* VMo (space group Fd-3m), (110) surface, 17.2 Å film: HSE06 work function φ 4.76 eV
* (100)-oriented tetragonal Sc₂Mn₂CSi₂ surface (space group No. 139), 7.5 Å film: HSE06 (remark: doubtful) work function φ 3.68 eV
* (001)-oriented orthorhombic HfZrCuSi₄ surface (space group No. 63), 9.1 Å film: HSE06 work function φ 4.42 eV
* HfPt2Au, (110) film, about 12 Å thick, with Ag for the outermost Au: r2SCAN work function φ 4.61 eV
* Ti4NbGe3 (space group I4/mcm), (100) surface, 10.0 Å film: r2SCAN work function φ 4.20 eV
* (101̄1)-oriented rhombohedral Fe₃Ga₂ surface (space group No. 166), 6.7 Å film: PBEsol+SOC work function φ 4.34 eV
* (112̄0)-oriented hexagonal Sc₂AsTe surface (space group No. 194), 5.9 Å film: HSE06 work function φ 3.72 eV
* (110)-oriented cubic Fr₃Bi surface (space group No. 225), 9.9 Å film: PBEsol work function φ 2.34 eV